Calculated properties

## Al5IrCoTa (space group P1, #1)
r2SCAN+rVV10 results
V/N: 14 Å³/atom

## SnIn2STe2 (space group P3m1, #156)
HSE06 results
remark: doubtful: it relaxed to a cell whose proportions differ from the given one's by over 8%
V/N: 29 Å³/atom

## thortveitite-type scandium pyrosilicate, at 5 GPa
HSE06 results
calculated E_g^dir: 6.712 eV
hole conductivity effective mass (directional harmonic mean): 2.750 m₀

## AgNa2F3 (space group P-3m1, #164)
WC results
bulk elastic modulus: 53 GPa

## Hf5Te4 (space group I4/m, #87)
PET-OMat-S (machine-learned potential) results
V/N: 24 Å³/atom

## SbSe2 (space group C2/m, #12), +2% equibiaxial strain in (001)
LDA results
calculated E_g^dir: 0.590 eV

## Ni2PtPdZr4Si4 (space group Pm, #6)
MACE-MPA-0 (machine-learned potential) results
remark: without LO-TO splitting
highest optical phonon frequency at Γ: 318 1/cm

## niobium(IV) selenide (NbSe2) (space group P63/mmc, #194), -3% uniaxial deformation along [1-100]
vdW-DF-cx results
density of states within about 0.4 eV of the Fermi energy: 0.611 states/eV per atom

## PbAlAgTe4 (space group I-4, #82)
MACE-MPA-0 (machine-learned potential) results
G_VRH: 6.65 GPa
VRH-averaged elastic modulus E: 18.00 GPa
elastic modulus C11: 23.62 GPa
elastic modulus C12: 17.79 GPa
elastic modulus C13: 17.73 GPa
elastic modulus C33: 31.59 GPa

## Al2RhNi (space group Imm2, #44)
r2SCAN results
density of states within about 0.2 eV of the Fermi energy: 0.532 states/eV per atom
average band velocity magnitude at E_F: 4.488 10⁵ m/s

## Sr2FeIr4Ge3 (space group P-4m2), on the lattice of Ca2FeIr4Ge3
r2SCAN results
density of states within about 0.2 eV of the Fermi energy: 0.482 states/eV per atom
spin polarization around the Fermi energy: -30.66 %
largest local magnetic moment (spin contribution): 3.176 μB

## Hf3MoC3N (space group Amm2)
PBEsol results
V/N: 11 Å³/atom

## SiGe7 (space group P-4m2, #115), -1.5% uniaxial deformation along [001]
GFN1-xTB (tight binding) results
remark: doubtful: the gap is so narrow that the bands may be crossed or inverted
calculated E_g^dir: 0.072 eV

## Mg2SiS4 (space group P-3m1, #164), +2% strain along [11-20], no Poisson relaxation
HSE06 results
electron effective mass m*: 0.32 m₀

## VCsCl6 (space group F-43m, #216)
PBEsol results
remark: doubtful
hole conductivity effective mass (directional harmonic mean): 2.137 m₀

## Al4In3P4As3 (space group R3m, #160)
PET-MAD-S 1.6 (machine-learned potential) results
V/N: 24 Å³/atom

## Ta2ScLuO8 (space group P2, #3), +1.5% equibiaxial strain in (100)
PBEsol results
calculated E_g^dir: 4.011 eV

## Ni3Ta (space group Pmmn, #59), -0.5% equibiaxial strain in (001)
WC results
density of states within about 0.2 eV of the Fermi energy: 0.614 states/eV per atom

## Cs2Rb2Mg4Sb3As (space group I4mm)
PBEsol results
enthalpy of formation: -0.6 eV per atom

## Sr2RhCdN (space group P4/mmm), +2% uniaxial strain along [001]
MN15-L results
calculated band gap: 0.0 eV

## AlInSb2 (space group R3m, #160), +2% equibiaxial strain in (0001)
GW (G₀W₀@PBE) results
calculated E_g^dir: 0.690 eV

## MgNiGaO4 (space group Imma), +1% biaxial strain in the (100) plane, other dimensions held
r2SCAN results
average nearest-neighbor distance ⟨d_NN⟩: 1.905 Å
shortest Mg–neighbor distance in the first coordination shell: 2.039 Å
longest Mg–X distance (X = first-shell neighbor): 2.051 Å

## PtMo3S7Te (space group Pm, #6), -2.4% uniaxial deformation along [100]
r2SCAN+D3(BJ) results
strain energy per atom: 5.688 meV/atom
uniaxial normal stress (compression negative): -3.804 GPa

## Co5NbTi4 (space group P4/mmm, #123), -1.6% equibiaxial strain in (100)
PBEsol results
remark: doubtful
density of states within about 0.2 eV of the Fermi energy: 1.044 states/eV per atom
spin polarization around the Fermi energy: 13.04 %
largest local magnetic moment (spin contribution): 0.636 μB
strain energy per atom: 0.669 meV/atom